Simulation summary

Within PBEsol, RbScO2 (space group I-42d) (3 GPa) is found to have an enthalpy difference with respect to the P63/mmc structure of 99.64 meV/atom.
Nb4SiCN2 (space group Pmm2) was studied in rMS-RPBEl, where its heat of formation equals -0.34 eV per atom.
Rb4IBr3F4 (space group Amm2) was studied in AM05 (remark: doubtful: it includes the strain energy of another functional's geometry), where its mixing enthalpy with respect to I4/mmm RbBrF and I4/mmm RbIF equals -4.421 meV/atom.
NaCeS2 (space group R-3m) (on the lattice of NaCeSe2) was studied in LDA, where its largest local magnetic moment (spin contribution) equals 0.875 Bohr magnetons.
Within PBEsol, MgCdPbZnSe4 (space group I-4) (remark: without LO-TO splitting) is found to have an ω_max(Γ) of 263 cm-1.
LuInTe2 (space group R3m) was studied in r2SCAN (remark: doubtful: the gap is so narrow that the bands may be inverted), where its direction-averaged hole mass mh (harmonic mean) equals 0.187 m_e.
Li2HgSnTe4 (space group I-42m) was studied in r2SCAN, where its lowest Γ-point phonon frequency excluding acoustic modes (imaginary reported as negative) equals 31.94 cm-1, its c-axis κ_lat at 300 K equals 1.205 W/mK and its average lattice thermal conductivity of the isotopically pure crystal at 300 K equals 1.667 W/mK.
Within PET-OMat-S (machine-learned potential), ZnAgVO4 (space group I-4) (remark: without LO-TO splitting) is found to have an ω_max(Γ) of 806 cm-1.
Within HSE06, Sn3C3Pb2 (space group R3m) is found to have a heat of formation of 0.86 eV per atom.
Ti4ZnInC2 (space group P-6m2) was studied in PBEsol, where its heat of formation equals -0.67 eV per atom.
SrAg2GaSn (space group Imm2) was studied in LDA, where its V/N equals 22.0 A^3/atom.
Within PBEsol, Ga2Al2BSb5 (space group R3m) is found to have a V/N of 26.6 A^3/atom.
Ta2AlC MAX phase (space group P63/mmc) (-1.2% biaxial strain in the (10-10) plane) was studied in r2SCAN (remark: without LO-TO splitting), where its ω_max(Γ) equals 686 cm-1.
Within PET-OMat-S (machine-learned potential), Nb2RhSi2 (space group P4/mbm) is found to have a C44 of 143.3 GPa, a Poisson's ratio (Voigt–Reuss–Hill average) of 0.264, a longitudinal sound velocity vl (polycrystalline) of 6.635 km s⁻¹, a polycrystalline transverse sound velocity of 3.756 km s⁻¹ and a θD^el of 502.1 K.
Nb4N5 (space group I4/m) was studied in r2SCAN+SOC, where its electronic DOS in a window of about ±0.2 eV centered on the Fermi energy equals 0.203 states/eV per atom.
Within HSE06+D3, Sr2CdI6 (space group P-31m) (4.5 GPa) is found to have a calculated minimum direct energy gap of 3.003 eV.